Simulation summary

[DFT-LDA] Ge1 S1 (P6₃/mmc, No. 194) (remark: doubtful: it includes the strain energy of another functional's geometry): energy relative to the Cmcm phase = 92.16 meV atom⁻¹
[r²SCAN] Na1 Nb1 O3 (R3c, No. 161): energy relative to the Cmcm phase = -9.95 meV atom⁻¹
[GGA-PBEsol] Hf1 O3 Sr1 (Pnma, No. 62): energy relative to the Cmcm phase = -6.16 meV atom⁻¹
[LAK] cubic SrZrO3 (Pm-3m) (remark: doubtful: it includes the strain energy of another functional's geometry): energy relative to the Cmcm phase = 41.83 meV atom⁻¹
[DFT-LDA] I1 In1 (Fm3̄m, No. 225) (remark: doubtful: it includes the strain energy of another functional's geometry): energy relative to the Cmcm phase = 55.46 meV atom⁻¹
[GGA-PBEsol] Au1 O2 (P4₂/mnm, No. 136) (remark: doubtful: it includes the strain energy of another functional's geometry): energy relative to the Cmcm phase = -110.3 meV atom⁻¹
[DFT-LDA] rock-salt PbSe (Fm-3m): energy relative to the Cmcm phase = -41.18 meV atom⁻¹
[r²SCAN] H1 Li1 O1 (R3m, No. 160) (remark: doubtful: it includes the strain energy of another functional's geometry): energy relative to the Cmcm phase = -9.83 meV atom⁻¹
[r²SCAN] Ag2S (Cmcm), started as P21/c: energy relative to the Cmcm phase = 0.23 meV atom⁻¹
[WC] tetragonal CaTiO₃ (remark: doubtful: it includes the strain energy of another functional's geometry): energy relative to the Cmcm phase = 5.41 meV atom⁻¹
[DFT-LDA] α-cristobalite SiO₂: energy relative to the Cmcm phase = -11.01 meV atom⁻¹
[r²SCAN] rock-salt HgS (Fm3̄m, No. 225), started as rocksalt (remark: doubtful: it includes the strain energy of another functional's geometry): energy relative to the Cmcm phase = -87.15 meV atom⁻¹